Task: estimate the HSE06 fit to orders, Monte Carlo result for cobalt carbodiimide (CoCN2) [P6_3/mmc] (transition: Néel).
Answer: antiferromagnetic ordering temperature T_N by HSE06 total-energy mapping 224 K